First-principles data

| Compound | Symmetry | System | Functional | Remark | Result |
|---|---|---|---|---|---|
| CuCo2Al3 | I4/mmm | +4.5% [100]/[001] shear strain | PET-OMAD-S (machine-learned potential) | - | energy relative to the unstrained structure 9.432 meV/atom; τ 5.727 GPa |
| SbSeI | Pnma | +1.5% equibiaxial strain in (001) | PET-MAD-S 1.6+D3(BJ) (machine-learned potential) | - | energy relative to the unstrained structure 1.561 meV/atom; ⟨σ∥⟩ (tension positive) 0.511 GPa |
| shandite-type Co3Sn2S2 | - | -1.5% equibiaxial strain in (10-10) | PET-OMat-S (machine-learned potential) | - | energy relative to the unstrained structure 4.459 meV/atom; ⟨σ∥⟩ (tension positive) -3.111 GPa |
| CoPt3Ni4 | Imm2 | -1% biaxial strain in the (100) plane | EAM (force field) | - | energy relative to the unstrained structure 1.172 meV/atom; ⟨σ∥⟩ (tension positive) -1.591 GPa |
| La2Pt3ZnSn4 | P-4m2 | +1.5% equibiaxial strain in (001) | r2SCAN | doubtful | energy relative to the unstrained structure 3.180 meV/atom |
| rutile SnO2 | P42/mnm | +2.25% shear strain between [110] and [001] | HSE06 | - | energy relative to the unstrained structure 1.917 meV/atom; τ 2.269 GPa |
| Cs2MnF6 | P-3m1 | -2% biaxial strain in the (0001) plane | PET-OMat-S (machine-learned potential) | - | energy relative to the unstrained structure 2.408 meV/atom; ⟨σ∥⟩ (tension positive) -1.024 GPa |
| AlSiSb | P3m1 | -3% equibiaxial strain in (11-20) | MACE-MPA-0 (machine-learned potential) | - | energy relative to the unstrained structure 16.38 meV/atom; ⟨σ∥⟩ (tension positive) -3.340 GPa |
| LuScCu2O2Se2 | P4mm | ε_[110] = -1.5%, uniaxial | SevenNet-0+D3(BJ) (machine-learned potential) | - | energy relative to the unstrained structure 1.407 meV/atom; uniaxial stress (tension positive) -2.047 GPa |
| PtSSe | P3m1 | ε_[11-20] = +1%, uniaxial | r2SCAN+D3(BJ) | - | energy relative to the unstrained structure 0.886 meV/atom; uniaxial stress (tension positive) 1.435 GPa |
| RuIn3 | P42/mnm | +2% equibiaxial strain in (110) | PBEsol | - | energy relative to the unstrained structure 9.227 meV/atom; ⟨σ∥⟩ (tension positive) 3.308 GPa |
| Pd5Ag | C2/m | +2% equibiaxial strain in (001) | r2SCAN | doubtful | energy relative to the unstrained structure 9.424 meV/atom |